Calculated properties

Task: estimate the r2SCAN result for TiNiCu₂(010) surface [P2₁/m, No. 11] (7.5-Å-thick slab).
Answer: density of states within about 0.2 eV of the Fermi level 0.691 states/eV per atom

Q: What does HSE06 give for LaPdAuIn(112̄0) surface [R3m, No. 160] (9.4-Å-thick slab)?
A: The density of states within about 0.2 eV of the Fermi level is 0.456 states/eV per atom.

Task: estimate the r2SCAN+SOC result for Ba₂Au₆Ge₃(101̄0) surface [P6̄2m, No. 189] (20.5-Å-thick slab).
Answer: density of states within about 0.2 eV of the Fermi level 0.383 states/eV per atom

Task: estimate the PBEsol result for CoPt₂ [P6̄2m, No. 189].
Answer: density of states within about 0.2 eV of the Fermi level 1.001 states/eV per atom, spin polarisation near the Fermi level -60.20 % and largest spin moment on one atom 2.053 μB

Q: What does r2SCAN give for a slab model of the (101̄0) surface of Sc₃Pt₂Ga₃ (approximately 12 Å thick, indexed in the ordered unit cell, with Ir on the outermost Pt sites)?
A: The density of states within about 0.2 eV of the Fermi level is 0.545 states/eV per atom.

Task: estimate the SCAN+rVV10 result for TiGa [I41/amd].
Answer: density of states within about 0.2 eV of the Fermi level 0.696 states/eV per atom

Q: What does HSE03+SOC give for the (001) surface of BaCa2Sn [Cmcm] (13.5 Å film)?
A: The density of states within about 0.2 eV of the Fermi level is 0.846 states/eV per atom.

Task: estimate the r2SCAN+SOC result for ZrGe(010) surface [Cmcm, No. 63] (15.1-Å-thick slab).
Answer: density of states within about 0.2 eV of the Fermi level 0.526 states/eV per atom

Task: estimate the PBEsol result for Y₄N₃ [I4/mmm, No. 139].
Answer: density of states within about 0.2 eV of the Fermi level 0.347 states/eV per atom

Q: What does r2SCAN give for Ba₄GaO(110) surface [Pmn2₁, No. 31] (12.4-Å-thick slab)?
A: The density of states within about 0.2 eV of the Fermi level is 0.858 states/eV per atom.

Task: estimate the LDA result for YNiGe₂(001) surface [Cmcm, No. 63] (6.2-Å-thick slab).
Answer: density of states within about 0.2 eV of the Fermi level 0.807 states/eV per atom

Q: What does r2SCAN give for a slab model of the (101) surface of Nb₄CrSi₃ (with a thickness of about 9 Å)?
A: The density of states within about 0.2 eV of the Fermi level is 0.605 states/eV per atom.

Q: What does PBEsol give for Sr₅Ca₂(110) surface [C2/m, No. 12] (10.6-Å-thick slab)?
A: The density of states within about 0.2 eV of the Fermi level is 1.394 states/eV per atom.

Task: estimate the SOGGA result for Mg2ScZn [I4/mmm].
Answer: density of states within about 0.2 eV of the Fermi level 0.456 states/eV per atom

Q: What does HSE06 give for MgLaCu₂Ga₂(112̄0) surface [P3̄m1, No. 164] (8.5-Å-thick slab)?
A: The density of states within about 0.2 eV of the Fermi level is 0.593 states/eV per atom.

Q: What does optB86b-vdW give for CaMnFeSi₂(100) surface [I4̄m2, No. 119] (7.7-Å-thick slab)?
A: The density of states within about 0.2 eV of the Fermi level is 0.719 states/eV per atom and the largest spin moment on one atom is 2.918 μB.

Task: estimate the HSE06 result for a slab model of the (110) surface of Hf₂NbGa (~7 Å thick, outermost Ga replaced by Al).
Answer: density of states within about 0.2 eV of the Fermi level 0.810 states/eV per atom

Q: What does r2SCAN+rVV10 give for the (010) surface of Y2CrMoCSi2 [Cm] (3.7 Å film)?
A: The density of states within about 0.2 eV of the Fermi level is 0.524 states/eV per atom.

Q: What does PBEsol give for V₁₀Co(001) surface [C2/m, No. 12] (11.1-Å-thick slab)?
A: The density of states within about 0.2 eV of the Fermi level is 1.219 states/eV per atom.

Task: estimate the HSE06 result for MgGa₂(110) surface [I4/mmm, No. 139] (8.6-Å-thick slab).
Answer: density of states within about 0.2 eV of the Fermi level 0.348 states/eV per atom

Task: estimate the r2SCAN result for La₂Cr₂CSi₂(100) surface [I4/mmm, No. 139] (6.0-Å-thick slab) (remark: doubtful).
Answer: density of states within about 0.2 eV of the Fermi level 0.529 states/eV per atom, spin polarisation near the Fermi level 20.27 % and largest spin moment on one atom 2.593 μB

Q: What does HSE03 give for a slab model of the (001) surface of SrPd₄Bi₂ (thickness t ≈ 11 Å (ordered-cell indices))?
A: The density of states within about 0.2 eV of the Fermi level is 0.494 states/eV per atom.

Q: What does HSE06 give for Pd₅Zn₄Al(110) surface [P4/mmm, No. 123] (6.6-Å-thick slab)?
A: The density of states within about 0.2 eV of the Fermi level is 0.299 states/eV per atom.

Q: What does HSEsol+SOC give for MgSc₃Ir₂(110) surface [P4/mmm, No. 123] (6.6-Å-thick slab) (remark: doubtful)?
A: The density of states within about 0.2 eV of the Fermi level is 0.684 states/eV per atom.

Q: What does r2SCAN give for La₂Sb(101) surface [P4/nmm, No. 129] (12.3-Å-thick slab) (remark: doubtful)?
A: The density of states within about 0.2 eV of the Fermi level is 1.153 states/eV per atom.

Q: What does HSE12 give for the (100) surface of Ag4Cu [P4/nmm] (5.7 Å film)?
A: The density of states within about 0.2 eV of the Fermi level is 0.238 states/eV per atom.

Q: What does r2SCAN give for the (110) surface of RhCo3 [P4/mmm] (3.6 Å film)?
A: The density of states within about 0.2 eV of the Fermi level is 0.917 states/eV per atom, the spin polarisation near the Fermi level is -60.70 % and the largest spin moment on one atom is 2.033 μB.

Task: estimate the LDA result for Nb2WS6 [C2/m] (remark: doubtful).
Answer: density of states within about 0.2 eV of the Fermi level 0.332 states/eV per atom

Q: What does PBEsol give for MgTiTa(110) surface [P4/nmm, No. 129] (9.2-Å-thick slab)?
A: The density of states within about 0.2 eV of the Fermi level is 1.140 states/eV per atom.

Q: What does HSE06 give for a (100) film of NiAl2 (about 8 Å thick ({100} on the underlying tetragonal axes), with Ga for the outermost Al) (remark: doubtful)?
A: The density of states within about 0.2 eV of the Fermi level is 0.216 states/eV per atom.

Q: What does r2SCAN give for V₅Ge(100) surface [Cmmm, No. 65] (6.2-Å-thick slab)?
A: The density of states within about 0.2 eV of the Fermi level is 1.177 states/eV per atom.

Q: What does LDA give for TaW₂Mo(010) surface [Immm, No. 71] (6.7-Å-thick slab)?
A: The density of states within about 0.2 eV of the Fermi level is 0.983 states/eV per atom.